DFT results

| crystal | symmetry | theory | formation energy [eV per atom] |
|---|---|---|---|
| Ac1 Te2 | P4/nmm, no. 129 | r²SCAN+rVV10 | -1.68 |
| B4 Hf1 Mn1 | P6/mmm, no. 191 | r2SCAN | -0.68 |
| Se3 Zr1 | Cmcm, no. 63 | r²SCAN+rVV10 | -1.24 |
| Sc1 Si1 Te3 | R-3, no. 148 | r²SCAN+D4 | -0.81 |
| Ga1 Pt1 Sc1 | Pnma, no. 62 | r2SCAN | -1.15 |
| P4 Y2 Zn3 | P3m1, no. 156 | r2SCAN | -1.00 |
| ordered In0.5Ga0.5S | P-1, no. 2 | r²SCAN+rVV10 | -0.70 |
| Bi2 Cl2 O3 Zn1 | Pnma, no. 62 | r²SCAN+D4 | -1.43 |
| Hg2 Sr1 Tl1 | P4/mmm, no. 123 | r2SCAN | -0.37 |
| ordered NaIn0.5Ga0.5Te2 | I-4, no. 82 | r²SCAN+rVV10 | -0.69 |
| Be2 Br6 Zn1 | Pmm2, no. 25 | r²SCAN+rVV10 | -1.08 |
| XeIBr | P21/c | r2SCAN | -0.06 |